Computed values

- Cu3VS4 in P-43m, temperature: 300, grain: 50: Boltzmann equation in PET-MAD, on a structure that the potential relaxed and DFT didn't κl,avg (grain size 50 nm, 300 K, MLIP-BTE) 2.41 W m⁻¹ K⁻¹
- AcCu2In in Fm-3m: r2SCAN+rVV10 volume 21.6 Å³ per atom
- Cu2Ge2HI3 in P3m1: r2SCAN with independent particles and HSE06's gap, at long wavelengths long-wavelength birefringence in the independent-particle approximation 0.199, n(0) (IPA) 2.65
- BaKrF8 in P422, element: F: an NMR calculation (GIPAW in r2SCAN-L) ¹⁹F NMR shielding span (σ33 − σ11) 1603 ppm
- HfGeO4 in I41/amd: HSE06 calculated band gap Eg 6.26 eV
- PdSbAs (1 0 0) surface in P213: r²SCAN workfunction 4.75 eV
- Ti4N3 in Cmmm: r²SCAN phonon-limited resistivity at room temperature along the most conductive direction (r2SCAN) 26.62 micro-ohm cm, ρ_max/ρ_min over crystal directions in r2SCAN 1.32, r2SCAN electron-phonon resistivity at 77 K in the Ziman approximation 1.75 micro-ohm cm, temperature coefficient of the phonon-limited resistivity at room temperature in r2SCAN 0.463 % per K, electron transport lifetime τtr at room temperature (Drude model, r2SCAN) 9.9 fs, intraband plasma energy at the r2SCAN level 4.07 eV
- Ta3Ge in P42/n, (100) surface: GGA-PBEsol γ_surf 2.70 J/m^2